compound; theory; remark; calculated bandgap energy with band tails included [eV]
Si19.7Y12.6Ta3.6O57.7N6.4 glass; HSE; a learned potential made the glass; 4.814
amorphous Si73Al20Ta7 oxide; HSE; a learned potential made the glass; 5.503
Si21.4Y14.3O64.3 glass; r²SCAN; a learned potential made the glass; 4.715
amorphous Si56Mg35Ti9 oxide; HSE; a learned potential made the glass; 4.331
Si27.8Sc7.8O58.6N5.8 glass; HSE; a learned potential made the glass; 4.595
Si23.4Mg14.9O61.7 glass; HSE; a learned potential made the glass; 5.583
Si32.7Al4O46.8N16.4 glass; HSE; a learned potential made the glass; 4.786
Si24.3Y10.9O64.9 glass; HSE; a learned potential made the glass; 5.771